Calculated properties

According to DFT-PBEsol, the tetragonal VPt3Zn2 (101) surface (No. 123) (10.7 Å slab) has a DOS within ~0.2 eV of E_F of 0.588 states/eV per atom.
According to DFT-r2SCAN, the orthorhombic LaFeSi2 (001) surface (No. 63) (6.0 Å slab) has a DOS within ~0.2 eV of E_F of 0.395 states/eV per atom, a spin polarisation near the Fermi level of -30.84 % and a maximum atom-resolved spin moment of 2.264 Bohr magnetons.